First-principles data

monoclinic Cs3KRb2Au3Cl3 [Cm, No. 8] by SCAN+rVV10 -> formation energy referenced to the R3m phases of CsRbAuCl and CsKAuCl 1.007 meV/atom